A 2D slab of hafnium diselenide (HfSe2) (parallel-stacked bilayer, Se on top of Se) was studied in PBE+D3(BJ), where its calculated smallest direct gap equals 0.921 eV.
Within PET-OMAD-S (machine-learned potential), zincblende aluminum antimonide is found to have a formation energy of -0.12 eV per atom. As measured, it has a formation enthalpy of -50.4 kJ/mol (298 K).